crystal  system  theory  remark  harmonic free energy of adsorption at 10 Pa (200 °C) [eV]  harmonic free energy of adsorption at 10 Pa (300 °C) [eV]  harmonic free energy of adsorption at 10 Pa (400 °C) [eV]
adsorbed CH₃CH₂CH₂N(CH₃)CH₃ on Al-terminated θ-CuAl₂(001)  -  r2SCAN+rVV10//rev-vdW-DF2  the same calculation in rev-vdW-DF2 missed its lab check on binding energies  0.27  0.54  0.81
CH3C(CH3)NH adsorbed on N/Ti-terminated TiN(100)  -  rev-vdW-DF2  this method missed its lab check on binding energies  0.24  0.49  0.74
NH3 adsorbed on Ru(0001)  -  r2SCAN+rVV10//rev-vdW-DF2  the same calculation in rev-vdW-DF2 missed its lab check on binding energies  -0.17  0.04  0.26
HN(CH₃)₂ adsorbate on Ni(111)  -  rev-vdW-DF2  this method missed its lab check on binding energies  0.11  0.37  0.62
HiPr-amd adsorbed on Al/Co-terminated CoAl(110)  HiPr-amd: N,N'-diisopropylacetamidine  optB88-vdW//rev-vdW-DF2  the same calculation in rev-vdW-DF2 missed its lab check on binding energies; the program warned about an electronic state  -0.02  0.32  0.65
CO adsorbate on Co(0001)  -  rev-vdW-DF2  this method missed its lab check on binding energies  -0.66  -0.43  -0.20
CH₃CH₂CH₂CH₃ adsorbate on Mo(110)  -  optB88-vdW//rev-vdW-DF2  the same calculation in rev-vdW-DF2 missed its lab check on binding energies  0.54  0.77  1.00
H₂O on Si-terminated CoSi₂(111)  -  r2SCAN+rVV10//rev-vdW-DF2  the same calculation in rev-vdW-DF2 missed its lab check on binding energies  0.61  0.82  1.03